## amorphous SiO2 with a surface OH density of 4.1 nm⁻², band of the O-H stretch of hydrogen-bonded OH bonded to Si (the lower in wavenumber of 2 such; one mode per cell) at the reacting site after the step O-H* + O-Hf(OH)3* → (O)2Hf(OH)2* + H2O (earlier: HfCl4 binds at O-H and loses Cl as HCl, then H2O replaces the grafted group's Cl with OH, releasing HCl (three times)), A_cell = 1.5 nm²
rev-vdW-DF2 results
remark: one small patch, and a learned potential made the glass; the product may have lower forms
average length of the stretching bonds: 0.999 Å

## HfO2(001) (monoclinic, hydroxylated, 7.6 bridging OH/nm²), band of the O-H stretch of OH bonded to two Hf (one mode per cell) at the reacting site before the step O-H* + O-MoO2Cl* → (O)2MoO2* + HCl (earlier: MoO2Cl2 binds at O-H and loses Cl as HCl), A_cell = 1.1 nm²
GGA-PBEsol results
average length of the stretching bonds: 0.970 Å

## β-Si3N4(0001) surface terminated with 6.0 NH2 and 6.0 NH per nm², band of the symmetric N-H stretch of weakly hydrogen-bonded NH2 bonded to Si (5 modes per cell) at the reacting site before the step N-MoF5* + N2H4 → N-MoF4(NHNH2)* + HF (earlier: MoF6 binds at N-H and loses F as HF; one surface proton had also moved), A_cell = 1.5 nm²
GGA-PBEsol results
average length of the stretching bonds: 1.023 Å

## fully passivated Si(100)-2×1 with one NH2 on each dimer atom along one side of the row and one H on each along the other, band of the Si-N stretch of NH2 bonded to Si (4 modes per cell), A_cell = 1.2 nm²
r²SCAN+rVV10 results
average length of the stretching bonds: 1.744 Å
interatomic force constant along the bond axis, from the Cartesian Hessian: 19.9 eV/Å²

## Ru(0001)-(2×2)-O (hcp hollow, 1/4 ML), band of the C-H stretch of CH bonded to two C and Pt (4 modes per cell) at the reacting site after the step Pt(MeCp)Me3 → C9H15Pt* + H* (Pt(MeCp)Me3 dissociates at a C-H bond of the ring's methyl), A_cell = 1.0 nm²
rev-vdW-DF2 results
remark: the product may have lower forms
average length of the stretching bonds: 1.089 Å